Simulation summary

| Compound | Case | Method | Remark | Result |
|---|---|---|---|---|
| Ge substituting for Al at the Σ3 (111)[1-10] symmetric tilt grain boundary in CsCl-type RuAl | one solute atom per 0.62 nm² | RPBE | not checked against measurements | segregation energy from a substitutional site in bulk RuAl (negative if bound) (most stable site) -0.02 eV |
| Mo replacing Ru at the coincidence heterointerface of RuAl(110) and the Si-terminated (111) face of 3C-SiC | solute substitution for Ru at a distance of 0.8 Å from the interface plane, one solute per 1.64 nm², 13:20 surface-cell coincidence, 16.1° rotation, strain on SiC 0.8% and -1.3% | r2SCAN meta-GGA | not checked against measurements; an idealized interface, with no sites tried inside the SiC; the host has moments that may be an artifact | segregation energy from a substitutional site in bulk RuAl (negative if bound) -0.05 eV |
| substitutional W on an Al site at the metastable RuAl(110)/O-terminated α-quartz SiO<sub>2</sub>(0001) coincidence interface | substitution at the most compressed Al site, coverage one solute per 1.26 nm², 10 and 6 surface cells matched, relative rotation 0°, SiO<sub>2</sub> strained 1.1% and -1% | r2SCAN meta-GGA | not checked against measurements; an idealized interface, with no sites tried inside the SiO2; the partner has distorted; the clean interface may be only metastable; may not be fully relaxed; the host has moments that may be an artifact; the interface was relaxed in a higher electronic state | segregation energy from a substitutional site in bulk RuAl (negative if bound) 1.09 eV |
| nickel on Ru sites in the RuAl(110) / Ti-terminated TiN(111) coincidence interface | 1 solute per 1.64 nm², 13:21 surface unit cell match, twist angle 11.3°, TiN strain 1.7% and -1.2% | RPBE | not checked against measurements; an idealized interface, with no sites tried inside the TiN | segregation energy from a substitutional site in bulk RuAl (negative if bound) (most stable site) -0.02 eV |